DFT results

[r²SCAN+rVV10] polar o-ZrO2 with 6.25% of the cations replaced by In and 1.56% of the O sites left vacant as compensation, (001) film at 0% biaxial strain, one quasi-random Zr30In2O63 cell, single domain, axis 1 the long one and 3 along the polarization as counted from fluorite (remark: not checked against measurements): effective piezoelectric coefficient d33,f of a clamped film along the film normal = -3.59 pm/V
[DFT (LDA)] Sc-doped wurtzite GaN with Sc on 25% of cation sites, (0001) film at +3% biaxial strain, one quasi-random Ga36Sc12N48 cell, single domain (remark: the same calculation in r2SCAN+rVV10 missed its lab check): effective piezoelectric coefficient d33,f of a clamped film along the film normal = 12.13 pm/V
[r²SCAN+rVV10] Mg-doped wurtzite ZnO with Mg on 50% of cation sites, (0001) film at +2% biaxial strain, one quasi-random Zn24Mg24O48 cell, single domain (remark: this method missed its lab check): effective piezoelectric coefficient d33,f of a clamped film along the film normal = 16.82 pm/V
[DFT (LDA)] wurtzite AlN with Hf on 6.25% of the cation sites and compensating vacancies on 2.08% of the cation sites, (0001) film at -2% biaxial strain, one quasi-random Al44Hf3N48 cell, single domain (remark: the same calculation in r2SCAN+rVV10 missed its lab check): effective piezoelectric coefficient d33,f of a clamped film along the film normal = 3.81 pm/V
[DFT-r2SCAN] La-doped wurtzite GaN with La on 16.7% of cation sites, (0001) film at +1% biaxial strain, one quasi-random Ga40La8N48 cell, single domain (remark: the same calculation in r2SCAN+rVV10 missed its lab check): effective piezoelectric coefficient d33,f of a clamped film along the film normal = 3.55 pm/V
[DFT-r2SCAN] polar o-Hf0.5Zr0.5O2 with 3.12% of the cations replaced by Mg and 1.56% of the O sites left vacant as compensation, (111) film at -2% biaxial strain, one quasi-random Zr16Hf15MgO63 cell, single domain, axis 1 the long one and 3 along the polarization as counted from fluorite (remark: not checked against measurements): effective piezoelectric coefficient d33,f of a clamped film along the film normal = -3.55 pm/V
[DFT-PBEsol] polar o-ZrO2 with 6.25% of the cations replaced by La and 1.56% of the O sites left vacant as compensation, (111) film at +2% biaxial strain, one quasi-random Zr30La2O63 cell, single domain, axis 1 the long one and 3 along the polarization as counted from fluorite (remark: not checked against measurements): effective piezoelectric coefficient d33,f of a clamped film along the film normal = -0.40 pm/V
[DFT (LDA)] cation–anion codoped Pca2₁ ZrO2 (Ga on 12.5% of cation sites, F on 6.25% of anion sites), stress-free, one quasi-random Zr28Ga4O60F4 cell, single domain, axis 1 the long one and 3 along the polarization as counted from fluorite (remark: not checked against measurements; functionals disagree widely): d33,f (clamped film, along c) = -4.84 pm/V
[DFT-PBEsol] polar orthorhombic (Pca21) Hf0.5Zr0.5O2 with Gd on 12.5% of the cation sites and Nb on 12.5% of the cation sites, stress-free, one quasi-random Hf12Zr12Gd4Nb4O64 cell, single domain, axis 1 the long one and 3 along the polarization as counted from fluorite (remark: not checked against measurements): d33,f (clamped film, along c) = -5.46 pm/V
[DFT-r2SCAN] wurtzite ZnO with Mg on 33.3% of the cation sites, (0001) film at -1% biaxial strain, one quasi-random Zn32Mg16O48 cell, single domain (remark: the same calculation in r2SCAN+rVV10 missed its lab check): effective piezoelectric coefficient d33,f of a clamped film along the film normal = 5.63 pm/V
[DFT-r2SCAN] polar o-HfO2 with 6.25% of the cations replaced by Er and 1.56% of the O sites left vacant as compensation, (001) film at +2% biaxial strain, one quasi-random Hf30Er2O63 cell, single domain, axis 1 the long one and 3 along the polarization as counted from fluorite (remark: not checked against measurements): effective piezoelectric coefficient d33,f of a clamped film along the film normal = -5.68 pm/V
[r²SCAN+rVV10] wurtzite AlN with Lu on 16.7% of the cation sites, (0001) film at -3% biaxial strain, one quasi-random Al40Lu8N48 cell, single domain (remark: this method missed its lab check): effective piezoelectric coefficient d33,f of a clamped film along the film normal = 3.10 pm/V